Calculated properties

Compound & Case & Theory & Remark & Result \\
\hline
isolated Ca⁰–Re⁰ atom pair & lowest potential curve found, separated-atom asymptote set to zero & scalar-relativistic r2SCAN & not checked against measurements & interaction energy ΔE$_{int}$ at 0.3 Å 8541.0 eV; interaction energy ΔE$_{int}$ at 0.35 Å 5707.8 eV; interaction energy ΔE$_{int}$ at 0.4 Å 3920.6 eV; interaction energy ΔE$_{int}$ at 0.45 Å 2746.9 eV; interaction energy ΔE$_{int}$ at 0.5 Å 1972.5 eV; interaction energy ΔE$_{int}$ at 0.6 Å 1088.4 eV \\
isolated Mn⁰–Ag⁰ atom pair & lowest potential curve found, separated-atom asymptote set to zero & scalar-relativistic PBE0 & not checked against measurements & interaction energy ΔE$_{int}$ at 1.2 Å 55.26 eV; interaction energy ΔE$_{int}$ at 1.3 Å 36.53 eV; interaction energy ΔE$_{int}$ at 1.4 Å 24.21 eV; interaction energy ΔE$_{int}$ at 1.5 Å 15.94 eV; interaction energy ΔE$_{int}$ at 1.6 Å 10.07 eV; interaction energy ΔE$_{int}$ at 1.8 Å 3.654 eV \\